DFT results

zincite (ZnO), complex of Cu at the Zn position and N at the O position, charge +2, spin 1, about Cs symmetry, nucleus: N with 1 O at 1.36 Å, 1 Cu at 1.87 Å and 1 Zn at 2.13 Å, part of the defect and with the most spin; PBEsol on HSE06 geometries; ¹⁴N isotropic hyperfine coupling constant: 23.0 MHz; nitrogen-14 anisotropic hyperfine parameter (A∥ − a)/2: 13.3 MHz; C_Q(¹⁴N): 3.75 MHz; Voronoi spin population of the atom: 0.918 electrons
w-AlN, complex of Be at the Al position and C at the N position, charge 0, C3v symmetry, atom: the defect's Be, with 3 N as neighbours; r2SCAN; maximum eigenvalue of the atom's 3×3 on-site Hessian block (all other atoms frozen): 13.3 eV/Å²; intermediate principal value of the onsite force-constant tensor Φ_ii (all other atoms clamped): 13.3 eV/Å²; minimum principal value of the onsite force-constant tensor Φ_ii (all other atoms clamped): 7.87 eV/Å²
the gas-phase ion-pair formation e⁻ + B(OEt)2 → B(OEt)⁻ (as loosely held pieces) + OEt⁺ (rearranged) + e⁻; r2SCAN-D4//ωB97X-D3(BJ) (remark: not checked against measurements); thermochemical reaction threshold ΔE(0 K): 9.12 eV
monoclinic ZrO2 in P21/c, Ru on Zr's site, net spin 2 μB at charge +2 and 3 μB at charge +1; HISS (remark: the spin is unsure; the host itself traps this carrier about as well; this method missed its lab check); (+/2+) charge transition level above the VBM: 0.58 eV; (+/2+) charge transition level below the CBM: 5.56 eV